PbBi2SnO6 (space group R3) by MACE-MPA-0 (machine-learned potential) -> lowest ω_opt(Γ) (< 0 if imaginary) 64.38 1/cm
wurtzite gallium antimonide, +2.4% uniaxial strain along [11-20], other dimensions held by SevenNet-l3i5 (machine-learned potential) -> lowest ω_opt(Γ) (< 0 if imaginary) 43.37 1/cm